formula & symmetry & system & theory & remark & result \\
\hline
hydroxylated monoclinic ZrO2(-111), with 4.5 bridging OH per nm² & - & Ta atom (bonded to 5 N, and to O of the surface) of intact adsorbed Ta(NMe2)5, coverage 0.75 per nm² & r2SCAN ΔSCF on r2SCAN+rVV10 geometries & its lab check passed, but had no case like this; its calibration, in a metal, may not carry over; at best metastable, as a reacted form is lower; a bond of the surface opens; less sure for a transition metal in a compound & EB(Ta 4f7/2) (adsorbate-free surface E_vac = 0, calibrated to one experimental line) 28.57 eV \\
CoSi2 & Fm-3m & Y on Co's site, rich limits set by the pure elements or spontaneous vacancies, ignoring other compounds & r²SCAN & not checked against measurements & Y impurity formation energy in the Co-rich limit, referenced to bulk Y 3.91 eV; Y impurity formation energy in the Si-rich limit, referenced to bulk Y 2.68 eV \\
Si–O bond cleavage by H2O in the zirconium silicate cluster SiF3-OZr(OH)3 in aqueous solution & - & 3 further explicit waters, in pure water, associative path & PBE0-D3(BJ)/SMD//B3LYP-D4 & this method missed its lab check; the metal has fewer neighbors than in many solids, so may react far more easily than its film; the metal may hold too few waters; forms with a further bridge, which can be much lower, were left out & effective activation Gibbs energy at 25 °C (maximum rise above the lowest preceding minimum, reactants included) 48.5 kJ/mol; base-10 logarithm of the per-bond Eyring rate (s⁻¹) in neat water at 25 °C 4.3 \\
SiH2I2_ad on the NiSi(111) facet terminated by both Ni and Si and already bearing CH2CHCH2 at a surface density of 1.7 nm⁻² & - & 1.16 nm² cell & rev-vdW-DF2 & an adsorbed state may be short-lived; it may split as it lands & longest iodine-silicon bond length in the adsorbate 2.48 Å; r(Si–H) within the adsorbate 1.49 Å \\
bare non-crystalline Al2O3 & - & Cl atom (bonded to Ti; Cl-Ti 2.23 Å) of intact adsorbed TiCl4, coverage 0.90 per nm² & r2SCAN ΔSCF on r2SCAN+rVV10 geometries & its lab check passed, but had no case like this; one small patch, and a learned potential made the glass; at best metastable, as a reacted form is lower & EB(Cl 2p3/2) (adsorbate-free surface E_vac = 0, calibrated to one experimental line) 204.14 eV \\
bare β-Si3N4(0001) & - & surface Si atom (bonded to 3 N, and to C of the adsorbate; 0.2 Å below the adsorbate-free surface's top heavy atom; one of 2 alike) beside reacted MgCp2 (split into C5H5Mg (on N and Si) and C5H5 (on Si)), coverage 0.67 per nm² & r2SCAN on r2SCAN+rVV10 geometries & the surface is metastable, as it has a lower form; other products may be lower & Bader charge on Si in the ground state 2.95 e; atoms-in-molecules (AIM) charge on Si with the core vacancy present and its charge counted 2.52 e; spread of the Si 2p3/2 initial-state shifts across like atoms (highest minus lowest) 0.09 eV \\
diamond cubic Si & - & interstitial iron adjacent to substitutional gold, charge -1, spin 2, about Cs symmetry, nucleus: Fe with 9 Si at 2.41 to 2.88 Å and 1 Au at 2.53 Å, part of the defect and with the most spin & DD-PBE0 on HSE06 geometries & the ground state is unsure & site spin magnetisation (Voronoi-cell integration) 2.637 electrons \\
α-cristobalite SiO2(101) with 4.9 NH2 per nm² & - & etch step (*O)3Si(NH2) + HCl(g) → (*O)2SiCl(NH2) + *OH (HCl breaking the Si-O back bond), 1.63 nm² cell & transition-state theory on RPBE//r2SCAN+rVV10 & r2SCAN+rVV10 missed its lab check on barriers; a higher saddle may lie on the way; a proton is already shared or passed in the adsorbed state; the surface is metastable, as it has a lower form & log10 k (k in s⁻¹, reaction from the adsorbed state, 25 °C) -20.5; log10 k (k in s⁻¹, reaction from the adsorbed state, 250 °C) -6.3 \\
diamond-cubic Ge & Fd-3m & N on Ge's site next to Sn on Ge's site, net spin 0 μB at charge +1 and 1 μB at charge 0 & HSE06 & such values missed their lab check & PL FWHM (0 K, electron capture, initial charge +1) 0.05 eV; PL band width W(0 K) for hole capture by the 0 state 0.06 eV \\
4H-CSi & - & interstitial oxygen adjacent to a carbon self-interstitial, 4H polytype, charge -2, on the C site with 4 Si at 1.88 to 1.90 Å, atom: Si with 1 O at 1.86 Å and 5 C at 1.86 to 2.36 Å, 1.9 Å from the defect & r2SCAN ΔSCF & such values missed their lab check; the frozen core may make Si's shifts 10 to 20% too large & Si 2p BE shift referenced to the same crystallographic site in the pristine host -1.03 eV; Si 2p core-level shift with respect to the site-averaged pristine bulk value -1.01 eV; initial-state contribution to the Si 2p core-level shift relative to the same site in the perfect crystal -0.93 eV; screening contribution to the Si 2p binding-energy shift with respect to the corresponding site in the pristine crystal -0.10 eV \\
the aqueous cleavage of the Si-O bond of SiF3-OSi(OH)3 (a cluster model of SiO2) by HF2⁻ & - & 4 further explicit waters, etchant at 1 mol/L, associative path & ωB97M-V/SMD//B3LYP-D4 & this method missed its lab check & ΔE_elec of the adduct intermediate Int3 vs. separated reactants -133.6 kJ/mol; electronic energy of TS4 (Si–O bond cleavage) relative to the separated reactants -114.7 kJ/mol; Eel(product complex) − Eel(separated reactants) -138.9 kJ/mol \\
β-Ga2O3 & - & fluorine dopant on an oxygen site adjacent to a beryllium dopant on a gallium site, in its lowest form at each charge & HSE06 & not checked against measurements & (+/0) charge transition level above the VBM 0.48 eV; pressure derivative of the (+1/0) level position above the valence-band maximum -8 meV/GPa; shift per unit pressure of the (+1/0) trap depth measured from the conduction band edge, EC − ET 54 meV/GPa \\
CHCHC adsorbed on Ir(100) & - & - & r2SCAN+rVV10//rev-vdW-DF2 & the same calculation in rev-vdW-DF2 missed its lab check & formation energy relative to CH4(g) and H2(g) 2.81 eV \\
wurtzite Al0.75Sc0.25N co-doped with Ca on 2.08% of cation sites and O on 2.08% of anion sites & - & stress-free, one quasi-random Al35Sc12CaN47O cell, lowest unconstrained path found for polarization reversal in 48 formula units & r2SCAN+rVV10 & - & V‡ per cation site 22.94 Å³; c/a ratio at the transition state 1.544; calculated Eg (at the transition state) 2.93 eV \\
P42/nmc-phase Hf0.5Zr0.5O2 with 6.25% Gd and 3.12% Si cation substitution, compensated by vacancies on 1.56% of the O sites & - & stress-free, one quasi-random Zr15Hf14Gd2SiO63 cell & HSE06 & not checked against measurements & short lattice constant of the pseudocubic cell 5.089 Å; intermediate pseudocubic lattice parameter 5.089 Å; largest pseudocubic lattice parameter 5.174 Å \\
a-GaZnO (Ga:Zn = 1:2) & - & Ga atom (neighbours O at 1.79, 1.82 and 1.86 Å; H at 1.68 Å; nearest metal Zn at 3.17 Å; 1.68 Å from the defect) at an O vacancy holding one H (charge +1; as H on metal; the missing O was bonded to 1 Ga and 2 Zn; nearest metals Ga at 1.8 Å, Zn at 1.9 Å, Zn at 2.4 Å, Zn at 3.3 Å and Zn at 3.4 Å) & r2SCAN ΔSCF & not checked against measurements; a learned potential made the glass; without the cell's charged background, about 0.2 eV higher per unit of positive charge & Ga 2p core-level binding energy shift relative to the Ga average in the defect-free film -0.12 eV \\
Si-terminated HfSi(210) slab (bulk axes b < c < a) with adsorbed cyclic C(CH3)(SiH3)CHCHCHCH & - & - & rev-vdW-DF2 & - & nearest-neighbour Si_ads–Hf_surf distance 2.77 Å; minimum Si(ads)-Si(surf) bond distance 2.83 Å; nearest-neighbour H_ads–Hf_surf distance 1.97 Å; nearest-neighbour C_ads–Hf_surf distance 2.63 Å; longest carbon-carbon bond length in the adsorbate 1.54 Å; r(C–Si) within the adsorbate 2.00 Å \\
Rh(hfac)(CO)2 adsorbed on Rh(211) precovered with 5.6 O per nm² & - & 1.78 nm² cell, hfac: hexafluoroacetylacetonate & r2SCAN+rVV10//rev-vdW-DF2 & the same calculation in rev-vdW-DF2 missed its lab check on clean surfaces; the slab's lower magnetic state isn't used; it binds differently on the clean surface & change in adsorption energy relative to the clean surface (positive = weaker binding) 1.92 eV \\
gaseous Si(OMe)3(OAc) & - & name: (acetato)trimethoxysilane & G0W0@ωB97X-D3(BJ)//ωB97X-D3(BJ) & - & binding energy of occupied level 1, counted from the highest, with levels of like energy grouped 10.7 eV; binding energy of occupied level 2, counted from the highest, with levels of like energy grouped 11.1 eV; binding energy of occupied level 3, counted from the highest, with levels of like energy grouped 11.5 eV; binding energy of occupied level 4, counted from the highest, with levels of like energy grouped 11.8 eV; binding energy of occupied level 5, counted from the highest, with levels of like energy grouped 12.2 eV; binding energy of occupied level 6, counted from the highest, with levels of like energy grouped 12.5 eV \\
a-InGaZnO4 (6.9 OH/nm²) & - & band of the W-O stretch of O bonded to Ga and W (mixed with the Ga-O stretch of O bonded to Ga and W; one mode per cell) at the reacting site after the step O-WF5* + H2O → O-WF4(OH)* + HF (earlier: WF6 binds at O-H and loses F as HF), 1.2 nm² cell & rev-vdW-DF2 & not checked against measurements; one small patch, and a learned potential made the glass; the product may have lower forms & IIR per cell (E ⊥ surface) 30 km/mol \\
InGaZnO4 (R3m) with Ta on 11.1% of the Ga sites (1.4×10²¹ cm⁻³) & - & crystal with Ga and Zn in separate layers, periodic array of neutral dopants, at the undoped r2SCAN lattice, site symmetry m, no spin-orbit coupling & HSE06 on r2SCAN geometries & not checked against measurements; another form is close in energy, and other methods may prefer it & EF − EC (rigid-band approximation, undoped host at the same electron concentration) 1.896 eV; density of states at the Fermi energy for a rigid-band model of the pristine host with equal electron density 3e+21 per eV per cm³ \\
wurtzite ZnO with Ca on 25% of the cation sites & - & (0001) film at -2% biaxial strain, one quasi-random Zn36Ca12O48 cell & r2SCAN+rVV10 & not checked against measurements & c-axis longitudinal acoustic velocity with piezoelectric stiffening 6.19 km s⁻¹ \\
reaction MoO2(acac)2* → MoO2(acac)* + acac* on Mo(110) precovered with 4.6 NH per nm² & - & 1.75 nm² cell, acac: acetylacetonate & RPBE//rev-vdW-DF2 & only an estimate, as no saddle converged & activation energy from the adsorbed reactant 1.34 eV; apparent activation barrier, referenced to the gas-phase reactant -0.59 eV; transition-state destabilization relative to the clean surface, both energies referenced to the gas (positive = less stable) 1.93 eV \\
wurtzite GaN & P63mc & Mg on Ga's site next to P on N's site, charge 0, spin 1/2, about C3v symmetry, nucleus: Ga with 4 N at 1.93 to 1.98 Å, 4.92 Å from the atom with the most spin, mean of 3 alike & HSE06 & - & nuclear quadrupole coupling constant (NQCC) of gallium-69 9.24 MHz; quadrupolar asymmetry parameter ηQ 0.55; site spin magnetisation (Voronoi-cell integration) 0.003 electrons; PAW-sphere p spin population of the atom 0.003 electrons; d-orbital spin population in the atom's PAW sphere 0.002 electrons \\
clean W(110) & - & surface W atom (bonded to 10 W, and to Al of the adsorbate; level with the adsorbate-free surface's top heavy atom) beside intact adsorbed AlMe2(OiPr), coverage 0.88 per nm² & RPBE ΔSCF on r2SCAN+rVV10 geometries & its lab check passed, but had no case like this; at best metastable, as a reacted form is lower & W 4f7/2 core-level binding energy (CLBE, Fermi-level reference, aligned to one measured peak) 31.03 eV; tungsten 4f7/2 core-electron binding energy shift (ΔCEBE) from the same level in the substrate -0.36 eV \\
aqueous oxidation of the Ge-Ge bond of Ge(OGeH3)3-GeH3 (a cluster model of germanium under its native oxide) by H2O2 & - & 3 further explicit waters, etchant at 1 mol/L, multistep oxidation & B3LYP-D4/C-PCM & this method missed its lab check; ωB97M-V's barriers for Ge and SiGe are far above those from measured etch rates & free energy difference at 25 °C between the two points that fix the ωB97M-V barrier (upper minus lower) 104.7 kJ/mol \\
a-In–Ga–Zn–O with cation ratio In:Ga:Zn = 1:3:2 & - & O atom (neighbours Ga at 1.88 Å (which has 5 O), Ga at 2.01 Å (5 O), Ga at 2.03 Å (5 O), Zn at 2.18 Å (5 O)), defect-free, quenched sample 7, 1 eV broadening, energy scale calibrated to ZnO's measured peak & r2SCAN with a full core hole & not checked against measurements; a learned potential made the glass & O K-edge absorption intensity at the top of peak 1 of 2 (as a cross section) 1.49 Mb; X-ray absorption cross-section σ at the 2nd of 2 O K-edge peaks 0.84 Mb \\
the gas-phase protolysis Ta(CH3)3Cl2 + HCl → Ta(CH3)2Cl3 + CH4 & - & - & transition-state theory with Eckart tunneling on PW6B95-D3(BJ)//ωB97X-D3(BJ) & the same calculation in ωB97M-V missed its lab check on rates & log10 k_HPL at 100 °C (k in cm³/molecule/s) -18.0; log10 k_HPL at 200 °C (k in cm³/molecule/s) -17.0; log10 k_HPL at 300 °C (k in cm³/molecule/s) -16.3; log10 k_HPL at 400 °C (k in cm³/molecule/s) -15.7 \\
amorphous In-Ga-Zn oxide (In:Ga:Zn = 1:3:6) & - & O atom (neighbours Ga at 1.87 Å (which has 4 O), Zn at 1.99 Å (4 O), Zn at 2.02 Å (4 O), Zn at 2.26 Å (3 O); 3.45 Å from the defect) at an O vacancy (charge 0; the missing O was bonded to 4 Zn; nearest metals Zn at 1.6 Å, Zn at 1.8 Å, Zn at 1.8 Å, Zn at 2.9 Å and Zn at 3.1 Å) & r²SCAN & not checked against measurements; a learned potential made the glass; with the core hole its sign may differ & initial-state O 1s core-level binding energy shift relative to the O average in the defect-free film 0.17 eV; initial-state O 1s core-level shift (CLS) from the same atom's binding energy in the pristine structure -0.26 eV \\
the first transition state in the aqueous cleavage of the Si-Ge bond of Si(GeH3)(OH)2-GeH3 (a cluster model of SiGe) by HF & - & 2 further explicit waters, etchant at 1 mol/L, associative path; at this point: Si-F forms and 2 H transfers & ωB97M-V/SMD//B3LYP-D4 & - & Wiberg bond index of the Si–Ge bond to the leaving group 0.90; IAO atomic charge at the Si centre 1.21 e; IAO-derived partial atomic charge on the Ge being displaced 0.15 e; bond order (Wiberg) of the nascent Si–F bond 0.34 \\
Mo3Si & Pm-3n & Cr3Si-type structure, in tension along [100], other stresses relaxed & r²SCAN & - & length of the most stretched Mo–Mo bond at 0% tensile strain 2.442 Å; length of the most stretched Mo–Mo bond at 1% tensile strain 2.467 Å; length of the most stretched Mo–Mo bond at 2.5% tensile strain 2.503 Å; length of the most stretched Mo–Mo bond at 5% tensile strain 2.565 Å; length of the most stretched Mo–Mo bond at 7.5% tensile strain 2.626 Å; length of the most stretched Mo–Mo bond at 10% tensile strain 2.687 Å \\
C dangling bond (backed by three Si) with added SH near the interface of Al2O3 on 4H-SiC(0001) & - & 1.1 Å into the 4H-SiC from interface 2, the C face, (000-1), of 4H-SiC against Al2O3 & HISS & one site in one model; the site was built around H, so may be tight; a lower structure may be missing; the passivant also bonds to other atoms; a nearby site is lower; a lower state of another sort isn't counted; its depth differs with its charge; not checked against measurements & binding energy (positive if bound) relative to a free SH radical, charge 0 before and after -0.28 eV; binding energy (positive if bound) relative to a free SH radical (Fermi level at the VBM of 4H-SiC) -0.28 eV; binding energy (positive if bound) relative to a free SH radical (Fermi level at mid-gap of 4H-SiC) -0.41 eV \\